DFT results

crystal & space group & case & theory & remark & result \\
\hline
the reaction IrCl3* → IrCl2* + Cl* on Si-terminated IrSi(011) (axes b < a < c) precovered with 19.1 Ir per nm² & - & 1.57 nm² cell & harmonic transition-state theory on r2SCAN+rVV10//rev-vdW-DF2 & the same calculation in rev-vdW-DF2 missed its lab check on clean surfaces' barriers; the surface itself rearranges; an adsorbed state may be short-lived; it may split as it lands; may be too fast, as any rise to the separated fragments isn't counted & log10(k1/s⁻¹), forward step, T = 200 °C 12.2; log10(k1/s⁻¹), forward step, T = 300 °C 12.2; log10(k1/s⁻¹), forward step, T = 400 °C 12.3 \\
TaC & Fm-3m & interstitial Rh & DFT (r2SCAN) & not checked against measurements & solution energy of Rh relative to bulk Rh 8.11 eV \\